Within r2SCAN on HSE06 geometries, Mn on Y's site in cubic Y2O3 (charge -1, spin 5/2, on the Y site with 6 O at a mean 2.28 Å, about S6 symmetry) is found to have a net spin on all the Mn atoms of 4.67 electrons, a net spin on all the O atoms of 0.30 electrons and a net spin on all the Y atoms of 0.03 electrons.
The Mn_Sn defect in rutile O2Sn (charge 0, spin 3/2, about D2h symmetry) was studied in HSE06 hybrid DFT, where its net spin on all the Mn atoms equals 3.06 electrons, its net spin on all the O atoms equals -0.09 electrons and its net spin on all the Sn atoms equals 0.03 electrons.
Within PBEsol on HSE06 geometries, the Mn_Ti defect in anatase O2Ti (I4_1/amd) (charge -2, spin 5/2, about D2d symmetry) is found to have a net spin on all the Mn atoms of 4.25 electrons, a net spin on all the O atoms of 0.33 electrons and a net spin on all the Ti atoms of 0.42 electrons.